DFT results

N on O's site in amorphous In-Ga-Zn oxide (In:Ga:Zn = 1:1:4), at an O site originally bonded to Zn at 1.94 Å, Zn at 1.99 Å, Zn at 2.01 Å, Zn at 2.02 Å / r2SCAN (remark: a learned potential made the glass; not checked against measurements, and a related check on crystals missed; a single hole may be bound too weakly; one site in one model; may include the glass's own relaxation; includes a lasting rearrangement of the glass; in a larger cell the conduction band may take its electrons) / effective correlation energy U: 0.54 eV
an S vacancy near the interface of amorphous HfO2 on monolayer MoS2, 1.5 Å into the monolayer MoS2 from interface 2, at a site bonded to 3 Mo / r²SCAN+rVV10 (remark: one site in one model; a nearby site is lower; a lower state of another sort isn't counted; a broken-symmetry spin state; the same calculation in HSE06 missed its lab check) / effective correlation energy U (charge -2): 0.71 eV